Q: What does r²SCAN+rVV10 give for Mn_4 cluster on α-cristobalite SiO2(101) functionalized with F at 4.9 per nm² (most favorable adsorption geometry found, cluster unreacted with the surface) (remark: this method missed its lab check; rests on an intact structure that is metastable against reacting with the surface; the flat form isn't level)?
A: The binding energy per atom relative to isolated adatoms (positive = bound) is 1.04 eV, the energy required to detach a single atom from the cluster onto the bare surface as an isolated adatom is 1.61 eV, the per-atom atomisation energy of the adsorbed cluster into gas-phase atoms, leaving the clean slab is 1.19 eV and the fragmentation energy, N → 2 + 2 atoms, both fragments adsorbed is 2.03 eV.

Q: What does RPBE give for a cluster of 3 Nb atoms on the bare RuAl(110) surface (most favorable adsorption geometry found, cluster unreacted with the surface) (remark: the same calculation in r2SCAN+rVV10 missed its lab check)?
A: The binding energy per atom relative to isolated adatoms (positive = bound) is -0.05 eV, the energy required to detach a single atom from the cluster onto the bare surface as an isolated adatom is 0.35 eV, the per-atom energy with the bulk metal as zero is 0.56 eV and the per-atom atomisation energy of the adsorbed cluster into gas-phase atoms, leaving the clean slab is 5.83 eV.

Task: estimate the r²SCAN+rVV10 result for a 2-atom ruthenium cluster adsorbed on θ-TaN(0001) whose next N sites are all filled by NH (most favorable adsorption geometry found, cluster unreacted with the surface) (remark: this method missed its lab check; the intact adatom is only metastable; rests on an intact structure that is metastable against reacting with the surface; the program warned about an electronic state; the slab's magnetism may be an artefact; an idealized termination).
Answer: binding energy per atom relative to isolated adatoms (positive = bound) 0.20 eV and energy required to detach a single atom from the cluster onto the bare surface as an isolated adatom 0.40 eV

Q: What does RPBE give for Sn_2 cluster adsorbed on Pt(111) (most favorable adsorption geometry found, cluster unreacted with the surface) (remark: the same calculation in r2SCAN+rVV10 missed its lab check)?
A: The binding energy per atom relative to isolated adatoms (positive = bound) is -0.12 eV, the energy required to detach a single atom from the cluster onto the bare surface as an isolated adatom is -0.23 eV and the per-atom atomisation energy of the adsorbed cluster into gas-phase atoms, leaving the clean slab is 4.40 eV.

Q: What does HSE06+D3(BJ)//r²SCAN+rVV10 give for a 2-atom Nb cluster on bare monoclinic HfO2(-111) (lowest form found, unreacted with the surface) (remark: the same calculation in r2SCAN+rVV10 missed its lab check; rests on an intact structure that is metastable against reacting with the surface)?
A: The binding energy per atom relative to isolated adatoms (positive = bound) is 1.26 eV and the energy required to detach a single atom from the cluster onto the bare surface as an isolated adatom is 2.51 eV.

Q: What does rev-vdW-DF2 give for a 5-atom Mo cluster on bare β-Si3N4(0001) (lowest form found, unreacted with the surface) (remark: the same calculation in r2SCAN+rVV10 missed its lab check; an atom lies within the surface; the intact adatom is only metastable; the surface is metastable, as it has a lower form)?
A: The binding energy per atom relative to isolated adatoms (positive = bound) is -0.03 eV and the energy required to detach a single atom from the cluster onto the bare surface as an isolated adatom is -0.73 eV.

Task: estimate the HSE06+D3(BJ)//r²SCAN+rVV10 result for Zn2 cluster adsorbed on monolayer MoTe2 (most favorable adsorption geometry found, cluster unreacted with the surface) (remark: the same calculation in r2SCAN+rVV10 missed its lab check).
Answer: binding energy per atom relative to isolated adatoms (positive = bound) -0.06 eV, energy required to detach a single atom from the cluster onto the bare surface as an isolated adatom -0.11 eV and per-atom atomisation energy of the adsorbed cluster into gas-phase atoms, leaving the clean slab 0.42 eV

Task: estimate the r²SCAN+rVV10 result for a 6-atom Ni cluster on Si(111), with one CH3 on each top Si atom (lowest form found, unreacted with the surface) (remark: this method missed its lab check; an atom lies within the surface; may include a change of the surface itself; the lowest form lies wholly beneath the top layer; a much lower form may have been missed; a larger cell may hold a lower, longer shape; the flat form isn't level).
Answer: binding energy per atom relative to isolated adatoms (positive = bound) 0.31 eV and energy required to detach a single atom from the cluster onto the bare surface as an isolated adatom 0.57 eV

Q: What does r²SCAN+rVV10 give for a 2-atom Mn cluster on bare TaC(100) (lowest form found, unreacted with the surface) (remark: this method missed its lab check)?
A: The binding energy per atom relative to isolated adatoms (positive = bound) is 0.44 eV, the energy required to detach a single atom from the cluster onto the bare surface as an isolated adatom is 0.89 eV and the per-atom atomisation energy of the adsorbed cluster into gas-phase atoms, leaving the clean slab is 2.63 eV.